- Sc$_4$La$_2$As$_2$S [Cm, #8], -2.4% biaxial strain in (001), no Poisson relaxation: r²SCAN energy relative to the unstrained cell 12.71 meV/atom, mean in-plane stress, positive in tension -3.688 GPa